First-principles data

We ran PBEsol ΔSCF on r2SCAN geometries on the (V_Al–Hf_Al) defect complex in wurtzite aluminium nitride (charge -2, atom: N with 2 Al at 1.80 Å and 1 Hf at 1.93 Å, 1.9 Å from the defect) (remark: such values missed their lab check) and found that its core-level N 1s binding-energy shift (relative to the perfect crystal) is -1.99 eV. We ran DFT (r2SCAN) on the (Li_Mg–B_Mg) defect complex in rock salt magnesium monoxide (charge 0, atom: B with 3 O at 1.40 to 1.43 Å, 2 Mg at 2.41 Å and 1 Li at 2.43 Å, part of the defect) and found that its Bader charge of B (ground state) is 2.34 e. We ran DFT (r2SCAN) on cleavage on the (01-11) plane of trigonal silicon(IV) oxide (SiO2) (space group P3121) (α-quartz type, cleaved between atomic layers 0.94 Å apart, both surfaces O-terminated) (remark: the indices depend on the axes' setting, which may be turned 180° about c from the usual one; on a k-mesh that may miss the band edges) and found that its calculated band gap (at a rigid opening of 0.15 Å) is 6.46 eV, its calculated band gap (at a rigid opening of 0.3 Å) is 6.08 eV, its calculated band gap (at a rigid opening of 0.45 Å) is 5.51 eV, its calculated band gap (at a rigid opening of 0.6 Å) is 4.76 eV, its calculated band gap (at a rigid opening of 0.8 Å) is 3.70 eV and its calculated band gap (at a rigid opening of 1.05 Å) is 2.55 eV. When the GeH2(GeH3)-GeH3 + HO2⁻ reaction (aqueous Ge-Ge oxidation, cluster model of Ge) (6 additional explicit water molecules, 1 M etchant, single-step oxidation) is calculated with LC-ωPBE-D3(BJ)/SMD//B3LYP-D4 (remark: this method missed its lab check; ωB97M-V's barriers for Ge and SiGe are far above those from measured etch rates), the Gibbs energy barrier at 25 °C (largest rise from the reactants or any minimum reached first) is 153.1 kJ/mol and the log10 of the Eyring rate per bond in s⁻¹ (25 °C, 1 mol/L of etchant) is -14.0. When gaseous GaMe2Et (name: ethyldimethylgallium) is calculated with binary-encounter-Bethe (BEB) theory on G0W0 levels//ωB97X-D3(BJ) (remark: not checked against measurements), the electron energy at the peak of the ionization cross section is 72 eV. We ran r2SCAN+rVV10 on a shorted capacitor of polar (Pca21) Hf0.5Zr0.5O2 (001) between Pd(110) electrodes (8 cation planes thick, ordered alloy, fcc Pd strained to fit the film, abrupt single-domain model, polarization counted from cubic fluorite, at the interface that the polarization points toward) (remark: not checked against measurements; an electrode reconstructed) and found that its areal density of contacts from the film's O to the electrode's Pd is 6.3 per nm², its shortest length of contacts from the film's O to the electrode's Pd is 2.15 Å, its mean length of contacts from the film's O to the electrode's Pd is 2.20 Å, its areal density of contacts from the film's Zr to the electrode's Pd is 15.1 per nm², its shortest length of contacts from the film's Zr to the electrode's Pd is 2.55 Å and its mean length of contacts from the film's Zr to the electrode's Pd is 3.25 Å. When the band of the symmetric C-H stretch of CH2 bonded to C and N (mixed with the symmetric C-H stretch of CH3 bonded to N; one mode per cell) at the reacting site before the step N-Hf(NH2)(NEtMe)2* + NH3 → N-Hf(NH2)2(NEtMe)* + HNEtMe (earlier: Hf(NEtMe)4 binds at N-H and loses NEtMe as HNEtMe, then NH3 replaces the grafted group's NEtMe with NH2, releasing HNEtMe) on β-Si3N4(0001) with 6.0 NH2 and 6.0 NH per nm² (1.5 nm² cell) is calculated with DFT (PBEsol) (remark: not checked against measurements), the infrared intensity (per cell, field normal to the surface) is 0.2 km/mol. When the (O_C–Mg_C) defect complex in cubic carbon (C) (space group Fd-3m) (charge 0, spin 1, about Cs symmetry, nucleus: C with 4 C at 1.53 to 1.55 Å, 6.61 Å from the atom with the most spin) is calculated with DD-PBE0 on HSE06 geometries (remark: the ground state is unsure), the isotropic ¹³C hyperfine coupling a is 11.5 MHz, the axial ¹³C hyperfine coupling b (A∥ = a + 2b) is 2.13 MHz and the net spin on the atom (in its Voronoi cell) is 0.032 electrons.